DFT results

Formula & Symmetry & System & Functional & Remark & Result & expt. \\
\hline
Ga5PAs3Sb & R3m & - & HSE06 & - & calculated band gap Eg 0.47 eV & - \\
AcFeH6Na & P3m1 & neutral vacant Na site (VNa), 54-atom simulation cell, with respect to the elemental phases & r2SCAN & doubtful & formation enthalpy 1.66 eV & - \\
Mn2PdPt9 & P4/mmm & neutral vacant Pd site (VPd), cell size N_atoms = 48 & r2SCAN & - & density of states within about 0.4 eV of the Fermi energy 0.860 states/eV per atom; spin polarisation near the Fermi level 6.32 %; largest on-site spin moment 4.202 μB & - \\
TiNbMnRu & P4mm & V substituting for Mn, 1 in 8 & r2SCAN+rVV10 & - & density of states within about 0.4 eV of the Fermi energy 0.432 states/eV per atom & - \\
Al4Ru6TiW & Pmmm & - & PBEsol & - & density of states within about 0.4 eV of the Fermi energy 0.499 states/eV per atom & - \\
(001) Sc2Y3 surface & C2/c & slab thickness = 4.1 Å & r2SCAN & - & density of states within about 0.2 eV of the Fermi energy 1.847 states/eV per atom & - \\
ordered W0.4Mo0.6Se2 & Cm & isolated sheet, 2 ML & r2SCAN+D3(BJ) & doubtful & valence band maximum below the vacuum level 5.22 eV & - \\
TaWSe4 & P-6m2 & neutral Ta vacancy, 24-atom cell & LDA & - & density of states within about 0.4 eV of the Fermi energy 0.265 states/eV per atom & - \\
MnPd14Ag & P4/mmm & - & r2SCAN & - & density of states within about 0.4 eV of the Fermi energy 1.149 states/eV per atom; spin polarisation near the Fermi level -19.77 %; largest on-site spin moment 4.303 μB & - \\
Ag9Cu & P4/mmm & - & HSE06 & - & calculated band gap Eg 0.00 eV & - \\
(001) PPdS surface & P2_13 & slab thickness = 11.6 Å & r2SCAN & - & valence band maximum below the vacuum level 5.24 eV & - \\
(001) Cl2F2Fr2Hg surface & I4/mmm & slab thickness = 8.0 Å & optPBE-vdW & - & calculated band gap Eg 2.55 eV & - \\
AgPd2Sn & C2/m & - & PBEsol & doubtful: the average over energy may be far from the value at the Fermi level itself, and can even change the other way & density of states within about 0.4 eV of the Fermi energy 0.459 states/eV per atom & - \\
Sc2ZrO & P63/mmc & - & SevenNet-l3i5 (machine-learned potential) & doubtful: it relaxed to a cell whose proportions differ from the given one's by over 8% & G_VRH 36.05 GPa; Young's modulus (Voigt–Reuss–Hill average) 96.14 GPa; elastic modulus C11 195.9 GPa; elastic modulus C12 91.42 GPa; elastic modulus C13 69.35 GPa; elastic modulus C33 92.72 GPa & - \\
BeMgGe2N4 & Ama2 & - & r2SCAN & doubtful: two programs disagree under PBEsol & ΔHf -0.65 eV atom⁻¹ & - \\
Al3Ga3PSb5 & Pmm2 & substitutional Sn impurity at the Sb site (SnSb) (site 4 of 5), site fraction 1/10 & LDA & doubtful & net magnetic moment of the simulation cell (spin only) 0.001 μB; largest on-site spin moment 0.000 μB & - \\
(100) AlCaGePt2 surface & P4/nmm & slab thickness = 8.2 Å & PBEsol & - & density of states within about 0.2 eV of the Fermi energy 0.500 states/eV per atom & - \\
CrIr3 & Pm-3m & - & MS-PBEl & - & density of states within about 0.4 eV of the Fermi energy 0.712 states/eV per atom; spin polarisation near the Fermi level 30.56 %; largest on-site spin moment 2.130 μB & - \\
Co2PdSb4Ti8 & C2 & substitutional Hf impurity at the Ti site (HfTi), site fraction 1/16 & PET-OMat-S (machine-learned potential) & - & energy of substitution 0.15 eV & - \\
hexagonal delafossite CuO2Sc & - & substitutional Mn impurity at the Cu site (MnCu), site fraction 1/8 & HSE06 & - & calculated maximum bandgap in the neighbourhood of the Fermi energy 1.376 eV; calculated E_LUMO − E_HOMO 1.047 eV; net magnetic moment of the simulation cell (spin only) 4 μB; largest on-site spin moment 3.665 μB & undoped CuO2Sc (phase not stated): optical gap 3.3 eV \\
scrutinyite (O2Pb) & - & (010) surface, slab thickness = 5.9 Å & HSE06 & doubtful: it includes the strain energy of another functional's geometry & surface energy σ 0.93 J m-2 & - \\
ordered ScP0.5As0.5 & P4/mmm & - & r2SCAN & - & density of states within about 0.4 eV of the Fermi energy 0.107 states/eV per atom & - \\
NiCuSn6 & R-3 & Co substituting for Ni, 1 in 4 & SOGGA11 & - & density of states within about 0.4 eV of the Fermi energy 0.469 states/eV per atom & - \\
La2Pd5PtSi & Cm & - & PBEsol & - & density of states within about 0.4 eV of the Fermi energy 0.391 states/eV per atom & - \\
Ag10LaSr & Pmmm & neutral interstitial La (La_{i}), cell size N_atoms = 24 & r2SCAN & - & maximum host-atom displacement 1.395 Å & - \\
(010) ordered CaGa1.5Al0.5 surface & Cm & slab thickness = 9.0 Å & HSE06 & - & density of states within about 0.2 eV of the Fermi energy 0.403 states/eV per atom & - \\
SSeW3 & Cmcm & - & PET-OMat-S (machine-learned potential) & doubtful: it includes the strain energy of another functional's geometry & ΔE_mix vs. I4/mmm W3S2 and I4/mmm W3Se2 -3.653 meV per atom & - \\
BeCdGeO4 & I-4 & substitutional Pb impurity at the Ge site (PbGe), site fraction 1/5 & r2SCAN & - & a-axis length 4.881 Å; c-axis lattice parameter 7.317 Å; average of the 4 shortest interatomic distances from the doping site 2.056 Å; lattice volume change on a per-atom basis 3.070 % & - \\
Sc3Zn4Si2 & P-62m & - & MACE-MPA-0 (machine-learned potential) & - & compression modulus 88 GPa & - \\
Al10MoNi & R-3 & substitutional Mn impurity at the Ni site (MnNi), site fraction 1/4 & LDA & - & density of states within about 0.4 eV of the Fermi energy 0.473 states/eV per atom & - \\
Ag2Al4CuIr & P3m1 & - & PBEsol & - & compression modulus 132 GPa & - \\
ordered HfS0.25Se0.75Te & Pm & neutral Se on the Te site (SeTe) (site 2 of 4), cell size N_atoms = 24 & HSE06+D3(BJ) & - & calculated maximum bandgap in the neighbourhood of the Fermi energy 0.434 eV; calculated E_LUMO − E_HOMO 0.434 eV & - \\